Within r²SCAN+U+rVV10, CsTl₂MnBr₈ (P2/m, #10) is found to have an energy of formation of -0.94 eV/atom.